{"formula": "Zr5TaZn4", "sg": "P4/mmm, tetragonal", "xc": "r2SCAN-L", "density of states within about 0.4 eV of the Fermi energy [states/eV per atom]": 0.776}
{"formula": "MnPd2Au", "sg": "P4/mmm", "case": "Mg substituting for Mn, 25% Mg", "xc": "HSE12", "density of states within about 0.4 eV of the Fermi energy [states/eV per atom]": 0.221, "spin polarization near the Fermi level [%]": -2.68, "net spin magnetic moment per cell [μ_B]": 14.03, "largest atomic spin magnetic moment [μ_B]": 4.587}
{"formula": "Ba8Au2AgP", "sg": "P2/m, monoclinic", "case": "neutral Au monovacancy, 24-atom cell", "xc": "HISS", "density of states within about 0.4 eV of the Fermi energy [states/eV per atom]": 0.761}
{"formula": "In3Te", "sg": "R-3m", "case": "neutral C interstitial, 28-atom cell", "xc": "r²SCAN", "density of states within about 0.4 eV of the Fermi energy [states/eV per atom]": 0.359}
{"formula": "TiCoPdGa", "sg": "F-43m, cubic", "xc": "PBEsol", "density of states within about 0.4 eV of the Fermi energy [states/eV per atom]": 0.863, "spin polarization near the Fermi level [%]": -6.12, "largest atomic spin magnetic moment [μ_B]": 0.479}
{"formula": "Mg8Bi", "sg": "I4/mmm, tetragonal", "case": "neutral Bi monovacancy, 72-atom cell", "xc": "SG4", "density of states within about 0.4 eV of the Fermi energy [states/eV per atom]": 0.414}
{"formula": "Ta2WTiC4", "sg": "Cmmm, orthorhombic", "xc": "r²SCAN", "density of states within about 0.4 eV of the Fermi energy [states/eV per atom]": 0.318}
{"formula": "W4C3Si", "sg": "P63/mmc, hexagonal", "case": "In atom occupying a Si lattice site, 16.7% In", "xc": "r²SCAN", "density of states within about 0.4 eV of the Fermi energy [states/eV per atom]": 0.480}